Calculated properties

* amorphous Si2N2O with 1.7 NH2, 3.4 OH and 3.4 NH per nm², after adsorbing 6.8 HCl per nm², 1.18 nm² cell: r2SCAN+rVV10 (remark: a rebuilt layer, which a real surface needn't reach; from a provisional projection; one patch of a glass that a learned potential made; the starting surface has a lower form) mean ICOHP of the intact back bonds to N, O before the modification (surface Si bonded to 1 Cl of the added atoms) -8.31 eV, mean ICOHP of the intact back bonds to N, O after the modification (surface Si bonded to 1 Cl of the added atoms) -8.21 eV